Computed values

| formula | symmetry | method | mean spins by Hirshfeld partitioning (Fe) [μB] |
|---|---|---|---|
| Al3FeY3Ge2 | P-62m, #189 | r2SCAN | 1.99 |
| Ti3Fe2Ag | P4/mmm | r2SCAN | 1.48 |